PtPd₃Ni₂Si₃ in Amm2 (under uniaxial strain of +1% in the [100] direction) was studied in DFT (LDA), where its density of states within about 0.2 eV of the Fermi level equals 0.215 states/eV per atom, its energy relative to the unstrained cell equals 0.479 meV/atom and its uniaxial stress, positive in tension equals 0.963 GPa.

Within EAM (force field), CuZr in Pm-3m (+1.6% uniaxial strain along [110]) is found to have a volume of 16.8 Å³ per atom.

ordered BeZnS₁.₅Se₀.₅ in P3m1 was studied in DFT-PBEsol (remark: without LO-TO splitting), where its top optical phonon equals 609 cm⁻¹.

Within PBE0@PBE, a sheet of LiO4Cl is found to have a theoretical band gap of 8.83 eV.

Within DFT (LDA), CuAu-ordered GaP₀.₅As₀.₅ in P4̄m2 is found to have a volume of 20.9 Å³ per atom.

Within DFT-HSE06, ordered PbHf₀.₅Ti₀.₅O₃ in Pmm2 is found to have a theoretical band gap of 3.51 eV.

LaTi₂SbO₆ in Cm was studied in WC, where its density of states within about 0.2 eV of the Fermi level equals 0.126 states/eV per atom.

In₄NPAs₂ in P1 was studied in PBE+D3(BJ) (remark: doubtful: it includes the strain energy of another functional's geometry), where its energy relative to the Pm order with 62% unlike pairs equals 5.361 meV/atom.